DFT results

According to ωB97M-V//r2SCAN+rVV10, the reaction O-H* + GeCl4 → O-GeCl3* + HCl on methylated a-SiO2 (SiOCH model) with 2.8 Si-CH3 and 1.4 OH per nm² (supercell area of 1.45 nm²) (remark: r2SCAN+rVV10 missed its lab check on barriers; one patch of a glass that a learned potential made; the slab may have a lower form) has a ΔE‡ (from the adsorbed state) of 1.21 eV and an apparent activation energy relative to the separated reactants of 0.69 eV.